crystal & symmetry & case & method & remark & result & experimental value \\
\hline
amorphous InGaZnO4 & - & In atom (bonded to 5 O; 2.65 Å from the defect) at interstitial H (charge +1; as a hydroxyl; nearest metals Ga at 2.5 Å, Ga at 2.6 Å, In at 2.6 Å, Ga at 2.9 Å and Zn at 3.1 Å) & r2SCAN meta-GGA & such values missed their lab check, which had only other elements; a learned potential made the glass & ¹¹⁵In NQCC (C_Q) 324 MHz; EFG asymmetry parameter η 0.70 & - \\
amorphous mixed oxide of indium, gallium and zinc in the atomic proportions 2:1:2 & - & Zn atom (neighbours O at 1.98, 2.01, 2.06 and 2.11 Å; nearest metal In at 2.97 Å; 2.02 Å from the defect) at an O vacancy (charge +1; the missing O was bonded to 2 Ga and 1 Zn; nearest metals Ga at 1.7 Å, Zn at 2.0 Å, Ga at 2.3 Å, Zn at 3.0 Å and In at 3.1 Å) & HSE06 on r2SCAN geometries & not checked against measurements; a learned potential made the glass; it may ionize in a larger cell; the isotropic part lacks core polarization; this form is never the stable one in HSE06 & contact hyperfine coupling to the Zn-67 nucleus 28.0 MHz; zinc-67 principal hyperfine parameter A of smallest magnitude 24.1 MHz; ⁶⁷Zn hyperfine principal value (intermediate in magnitude) 25.4 MHz; principal ⁶⁷Zn HFCC (largest in magnitude) 34.5 MHz & - \\
ruthenium metal & P6₃/mmc & - & rev-vdW-DF2 & - & cohesive energy Ec 7.16 eV per atom & Ru (hcp, P63/mmc): cohesive energy 642.7 kJ/mol (sublimation enthalpy at 298 K) \\
otherwise clean GaAs(001)-c(4×4)α & - & reaction AsH3(g) + CH3* → AsH2* + CH4(g) (exchange with a surface group; the molecule's H atom bonds to the surface group's C atom, and the rest of the molecule stays on the surface) at a surface Ga atom, a neighbouring As bears H, the dimer is the middle one of its block, 1.28 nm² cell & HSE06-D3(BJ)//r2SCAN+rVV10 & not checked against measurements & E_ads before reaction (negative = bound) -0.70 eV; ΔE_rxn from the separated reactants to the separated products -0.07 eV; product-complex energy relative to the separated reactants (products adsorbed, not yet desorbed) -0.31 eV; ΔE_des of the gaseous product 0.23 eV & - \\
amorphous Si₂N₂O network & - & one Kr atom, at one cell's lowest site, centred 2.63 Å from the nearest atom of the undisturbed glass, closest contact Kr to O 2.82 Å & PBE0-D3(BJ) on r2SCAN+rVV10 geometries & not checked against measurements; a learned potential made the glass & ΔE_sol (free gas → dissolved state, negative if exothermic) 0.35 eV & - \\
otherwise H-saturated Si(110) & - & reaction B2H6(g) → BH3* + BH3(g) (dissociative adsorption) at two bonded surface atoms (bare Ge and bare Ge), 1.25 nm² cell & rev-vdW-DF2//r2SCAN+rVV10 & r2SCAN+rVV10 missed its lab check on barriers; the products lie above the transition state; the saddle covers only part of the step & activation energy from the adsorbed state 0.92 eV; ETS − E(separated reactants) 0.64 eV; Ea,overall incl. desorption (largest energy increase from any state to a later one) 1.35 eV & - \\
Hf₀.₅Zr₀.₅O₂ in the monoclinic P21/c phase with cation-site fractions of 6.25% La and 6.25% Al and a compensating O-site vacancy fraction of 3.12% & - & stress-free, one quasi-random Hf14Zr14La2Al2O62 cell & r2SCAN meta-GGA & not checked against measurements & pseudocubic lattice parameter, shortest axis 5.137 Å; intermediate pseudocubic lattice constant 5.207 Å; longest pseudocubic lattice parameter 5.311 Å & - \\
the reaction CF3C(O)O* → CF3CO* + O* on Ir(111) & - & - & harmonic transition-state theory on RPBE//rev-vdW-DF2 & - & log10 kf(200 °C) in s⁻¹ -3.7; log10 kf(300 °C) in s⁻¹ -0.8; log10 kf(400 °C) in s⁻¹ 1.2; log10 of the reverse reaction rate per site in s⁻¹ at unit coverages and 300 °C 4.0 & - \\